Calculated properties

With DFT (LDA), we obtain for trigonal PdAuAg₂ [P3̄m1] a ΔE_f of 0.3 eV per atom.
Calculations on YCr4Cu3O12 [Im-3] with r²SCAN+rVV10 (remark: doubtful) yield a ΔE_f of -2.1 eV per atom.
Calculations on trigonal Sn₄SiS₄Se₆ [P3m1] with PET-OMat-S+D3(BJ) (machine-learned potential) yield a lowest Γ-point phonon frequency excluding acoustic modes (imaginary reported as negative) of 14.23 1/cm.
Calculations on rhombohedral Ru₃PtAl₄ [R3̄m] with DFT-PBEsol yield a cell volume per atom of 13 Å3/atom.
With DFT-r2SCAN, we obtain for orthorhombic YLu₂TaO₇ [Cmcm] (under biaxial strain of +2.25% in the (001) plane, other dimensions fixed) (remark: doubtful) a CBM effective mass of 1.18 mₑ.
Calculations on ScSi2 [Cmcm] (on the lattice of ScGe2) with DFT-r2SCAN yield an average DOS within approximately ±0.2 eV of the Fermi level of 0.399 states/eV per atom.
Calculations on trigonal Mo₂CrTaN₄ [P3̄m1] with r²SCAN+rVV10 yield a ΔE_f of -0.7 eV per atom.
With DFT-PBEsol, we obtain for tetragonal TbCuAs₂ [P4/nmm] (under biaxial strain of +1.5% in the (001) plane, other dimensions fixed) a calculated energy band gap of 0.0 eV.
Calculations on orthorhombic WMoAuAl₅ [Pmm2] with DFT-HSE06 yield a Debye temperature (elastic) of 463.6 K.
With DFT-PBEsol, we obtain for tetragonal TiW [I4₁/amd] a calculated energy band gap of 0.0 eV.
Calculations on tetragonal CrPt₉Ag₂ [P4/mmm] with MACE-MPA-0 (machine-learned potential) yield a bulk modulus of 203 GPa.
Calculations on monoclinic C₆H₇NO₃ [P2₁/m] with HSE06+D3 yield a calculated energy band gap of 4.5 eV.
With GW (G0W0 from r²SCAN), we obtain for trigonal LaAuSeSO₈ [P3m1] a calculated energy band gap of 4.1 eV.
Calculations on trigonal Ti₄TaCrC₄ [P3m1] with DFT (LDA) (remark: doubtful: it includes the strain energy of another functional's geometry) yield a ΔE_f of -0.6 eV per atom.
Calculations on Pd5Ni2Sb [I4/mmm] with DFT (LDA) (remark: doubtful: it includes the strain energy of another functional's geometry) yield a ΔE_f of -0.1 eV per atom.
With MACE-MPA-0 (machine-learned potential), we obtain for TaNbMo2 [Pmmm] (-3% biaxial strain in the (010) plane) a cell volume per atom of 16 Å3/atom.
Calculations on trigonal VTi₂Si₂C₅ [P3m1] (same cell size and shape as NbTi₂Si₂C₅) with MACE-MPA-0 (machine-learned potential) yield an elastic constant C44 of 53.11 GPa, a Poisson's ratio (Hill) of 0.275, a polycrystalline longitudinal sound velocity of 7.885 km s⁻¹, a transverse acoustic velocity v_T in polycrystalline form of 4.394 km s⁻¹ and a Debye temperature (elastic) of 630.8 K.
Calculations on monoclinic RuCuAl₄ [C2/m] (under uniaxial strain of +3% in the [100] direction) with DFT-r2SCAN yield a longest Cu bond length in the first coordination shell of 3.135 Å and a mean lateral strain ε_lat of -1.028 %.
Calculations on CaPt2AlSn [P4/nmm] with DFT-r2SCAN yield a calculated energy band gap of 0.0 eV.
Calculations on orthorhombic Ca₂Al₂O₅ [Immm] with DFT (LDA) (remark: doubtful) yield a direction-averaged hole mass m_h (harmonic mean) of 1.502 mₑ.
With MACE-MPA-0 (machine-learned potential), we obtain for monoclinic FeGe₂SeTe₂ [C2/m] a ΔE_f of 0.0 eV per atom.
With MACE-MPA-0 (machine-learned potential), we obtain for tetragonal Ca₃Sc₂O₇ [I4/mmm] a ΔE_f of -2.9 eV per atom.
With DFT-HSE06, we obtain for C15 HfFe₂ [Fd3̄m] an average DOS within approximately ±0.2 eV of the Fermi level of 0.229 states/eV per atom, a spin polarization near the Fermi level of 70.86 %, a Hill shear modulus of 94.32 GPa, a modulus of elasticity (Hill average) of 232.4 GPa, an elastic constant C11 of 260.9 GPa and an elastic constant C12 of 86.27 GPa.
Calculations on Zn3Mn3Se2Te4 [P3m1] with SevenNet-0 (machine-learned potential) yield a cell volume per atom of 29 Å3/atom.
Calculations on Ti6CrOsRu4 [Immm] with DFT-HSE06 yield a magnetic moment per atom of 0.2 Bohr magnetons per atom.
With DFT-PBEsol, we obtain for rhombohedral NaLiSn₂Cl₆ [R3] a CBM effective mass of 1.17 mₑ.
With MACE-MPA-0 (machine-learned potential), we obtain for CdZn7 [Fm-3m] a ΔE_f of 0.1 eV per atom.
Calculations on tetragonal SrHg₄Ge₃ [P4/mmm] with DFT-PBEsol yield an average DOS within approximately ±0.2 eV of the Fermi level of 0.283 states/eV per atom, a Hill shear modulus of 9.25 GPa, a modulus of elasticity (Hill average) of 26.30 GPa, an elastic constant C11 of 62.18 GPa, an elastic constant C12 of 57.42 GPa and an elastic constant C13 of 45.94 GPa.
Calculations on trigonal InGa₂Al₃As₆ [P3m1] (under uniaxial strain of -0.8% in the [112̄0] direction) with DFT-HSE06 (remark: doubtful: the cell may not be fully relaxed) yield a min. As–1NN distance of 2.449 Å.
Calculations on cubic Zr₈V₃CrIr₄ [Pm3̄m] with PET-OMat-S (machine-learned potential) yield a ΔE_f of -0.4 eV per atom.
Calculations on a 2D form of TaSSe (uniaxial ε = +2% along the shortest lattice translation) with DFT-r2SCAN yield a mean nearest-neighbour (NN) spacing of 2.506 Å, a vertical distance between the top and bottom atoms of 3.190 Å, a min. Se–1NN distance of 2.595 Å, a longest Se bond length in the first coordination shell of 2.616 Å and an in-plane strain perpendicular to the loading direction of -0.698 %.
Calculations on Mg3HgS3Se [Amm2] with DFT-HSE06 yield a CBM effective mass of 0.21 mₑ.